Simulation summary

| crystal | symmetry | system | method | remark | calculated max. energy gap near E_F [eV] | calculated energy separation between the highest filled and lowest empty states [eV] | total magnetization of the cell [μB] | maximum spin magnetic moment on a single atom [μB] |
|---|---|---|---|---|---|---|---|---|
| MnC₄N₆ | P4₂/mnm, No. 136 | B substituting for C (B_{C}), 6.25% B | HSEsol | not the ground state | 3.154 | 3.154 | 19 | 4.385 |